We ran a learned potential, harmonic, on a structure that the potential relaxed and DFT didn't on PbMg<sub>15</sub>Ta<sub>8</sub>N<sub>24</sub> (P1) and found that its lowest Γ-point optical phonon frequency from a machine-learned potential (negative if imaginary) is 61 1/cm, its highest zone-centre mode wavenumber from an ML force field neglecting LO/TO splitting is 882 1/cm, its lowest cell-doubling zone-boundary phonon frequency (MLIP, imaginary modes shown as negative) is 41 1/cm, its most negative phonon frequency (MLIP, 0 if no imaginary modes) is 0 1/cm, its MLIP maximum phonon frequency is 894 1/cm and its first moment of the normalised phonon DOS from a machine-learned potential is 398 1/cm.
When In4Te3 (Pnnm) is calculated with a learned potential, harmonic, on a structure that the potential relaxed and DFT didn't, the lowest Γ-point optical phonon frequency from a machine-learned potential (negative if imaginary) is 25 1/cm, the highest zone-centre mode wavenumber from an ML force field neglecting LO/TO splitting is 210 1/cm, the lowest cell-doubling zone-boundary phonon frequency (MLIP, imaginary modes shown as negative) is 17 1/cm, the most negative phonon frequency (MLIP, 0 if no imaginary modes) is 0 1/cm, the MLIP maximum phonon frequency is 210 1/cm and the first moment of the normalised phonon DOS from a machine-learned potential is 94 1/cm.
When Pb2Ti3O8 (C2/m) is calculated with a learned potential, harmonic, on a structure that the potential relaxed and DFT didn't, the lowest Γ-point optical phonon frequency from a machine-learned potential (negative if imaginary) is 73 1/cm, the highest zone-centre mode wavenumber from an ML force field neglecting LO/TO splitting is 693 1/cm, the lowest cell-doubling zone-boundary phonon frequency (MLIP, imaginary modes shown as negative) is -27 1/cm, the most negative phonon frequency (MLIP, 0 if no imaginary modes) is -32 1/cm and the MLIP maximum phonon frequency is 738 1/cm.
When Mg<sub>2</sub>HgS<sub>3</sub> (Fdd2) is calculated with a learned potential, harmonic, on a structure that the potential relaxed and DFT didn't, the lowest Γ-point optical phonon frequency from a machine-learned potential (negative if imaginary) is 31 1/cm, the highest zone-centre mode wavenumber from an ML force field neglecting LO/TO splitting is 390 1/cm, the lowest cell-doubling zone-boundary phonon frequency (MLIP, imaginary modes shown as negative) is 20 1/cm, the most negative phonon frequency (MLIP, 0 if no imaginary modes) is 0 1/cm, the MLIP maximum phonon frequency is 418 1/cm and the first moment of the normalised phonon DOS from a machine-learned potential is 222 1/cm.